ωB97M-V/SMD//B3LYP-D4 with no outer waters gives [VO3Cl]²⁻ in aqueous solution (singlet tetrahedral complex) a bond order between vanadium and chlorine from Wiberg analysis of 0.56, a smallest V–O(oxo) WBI of 1.49 and a largest Wiberg index of the V–oxido bonds of 1.50.
ωB97M-V/SMD//B3LYP-D4 with no outer waters predicts that aqueous-phase [VCl(OH)(H2O)4]+ (octahedrally coordinated, triplet spin state) has a bond order between vanadium and chlorine from Wiberg analysis of 0.61, a Wiberg bond index (WBI) between V and the hydroxo ligand of 0.90, a smallest V–O(water) Wiberg bond index (WBI) of 0.26 and a maximum V–OH₂ Wiberg bond index of 0.30.
ωB97M-V/SMD//B3LYP-D4 with no outer waters predicts that VCl(OH)3(H2O)⁻ (aq) (trigonal bipyramidal, triplet) has a bond order between vanadium and chlorine from Wiberg analysis of 0.43, a minimum vanadium–hydroxide Wiberg bond index of 0.68, a largest Wiberg index between vanadium and any coordinated OH⁻ of 0.69 and a Wiberg bond index for V–O(aqua) of 0.23.
ωB97M-V/SMD//B3LYP-D4 with no outer waters gives aqueous-phase [VOCl(H2O)4]+ (distorted octahedral geometry, doublet spin state) a bond order between vanadium and chlorine from Wiberg analysis of 0.60, a V–oxo bond order (Wiberg) of 2.14, a smallest V–O(water) Wiberg bond index (WBI) of 0.15 and a maximum V–OH₂ Wiberg bond index of 0.34.